Calculated properties

We ran r2SCAN+rVV10 on the Fe_Ni defect (site 2 of 2) in α-MoNiO4 (space group C2/m) (site fraction 1/4) and found that its energy of substitution is -0.3 eV.

We ran r2SCAN+rVV10 on the Vac_O^0 defect (next to 2 Sn) in trigonal AlBa3O9Sn2 (space group P-3m1) (calculated in a cell of 30 atoms) and found that its DOS near E_F (about ±0.4 eV) is 0.016 states/eV per atom.